{"formula": "Y2MgFeC", "sg": "P4/mmm", "case": "(110) surface, ending in MgFeC over 2 Y and, on the other side, ending in 2 Y over MgFeC", "xc": "r²SCAN", "mean surface energy [J/m²]": 1.33, "mean tensile surface stress averaged over directions [N/m]": 0.8}
{"formula": "MgNi2O4", "sg": "I41/a", "case": "(101) surface, ending in 2 O over Mg and, on the other side, ending in 2 O over 3 Ni", "xc": "r²SCAN", "mean surface energy [J/m²]": 1.78, "mean tensile surface stress averaged over directions [N/m]": 2.2}
{"formula": "monoclinic In₂CuAgTe₂Se₂", "sg": "C2, no. 5", "case": "(110) slab, terminated by Te over In and, on the other side, terminated by Ag over Se", "xc": "r2SCAN+rVV10", "mean surface energy [J/m²]": 0.46, "mean tensile surface stress averaged over directions [N/m]": 0.0}
{"formula": "cubic ZnSc₃N", "sg": "Pm3̄m, no. 221", "case": "(100) slab, terminated by Sc₂N over ScZn and, on the other side, terminated by ScZn over Sc₂N", "xc": "r²SCAN", "mean surface energy [J/m²]": 1.46, "mean tensile surface stress averaged over directions [N/m]": 0.8}